With DFT (PBE), we obtain for CrLaCaO4 (Aem2) an enthalpy of formation of -2.79 eV per atom. With DFT (r2SCAN), we obtain for ZnNa2Se2 (Ibam) an enthalpy of formation of -1.11 eV per atom. With DFT (r2SCAN), we obtain for spinel CdCr2S4 (Fd-3m) an enthalpy of formation of -1.01 eV per atom. With r²SCAN+U, we obtain for RbFeO3 (P63/mmc) an enthalpy of formation of -1.34 eV per atom. With DFT (r2SCAN), we obtain for τ-Ni21Nb2B6 an enthalpy of formation of -0.31 eV per atom. Calculations on IrTlTe2 (P-3m1) with r²SCAN+rVV10 yield an enthalpy of formation of -0.28 eV per atom. With DFT (r2SCAN), we obtain for LiHS (P2_13) an enthalpy of formation of -0.77 eV per atom. Experiment gives LiHS (phase not stated) a formation enthalpy of -60.1 kcal/mol, or -0.869 eV/atom (298 K). Calculations on BaZnC2O6 (P2_12_12_1) with r²SCANh yield an enthalpy of formation of -2.01 eV per atom. With DFT (r2SCAN), we obtain for Zr6ZnGa3 (Amm2) an enthalpy of formation of -0.50 eV per atom. Calculations on Ac3Bi2Sb (I4/mmm) with DFT (r2SCAN) yield an enthalpy of formation of -1.37 eV per atom. Calculations on PdNiK2F6 (P4/nbm) with r²SCAN+U yield an enthalpy of formation of -2.40 eV per atom. With DFT (PBE), we obtain for Lu2SmNdO6 (P2_1/m) an enthalpy of formation of -3.41 eV per atom.